Crystal & Symmetry & Method & Remark & Energy of mixing from PbSbO2I and PbAsO2I in the Cmcm structure [meV/atom] \\
\hline
As1 I2 O4 Pb2 Sb1 & Amm2 & HSE06 & doubtful: it includes the strain energy of another functional's geometry & 6.372 \\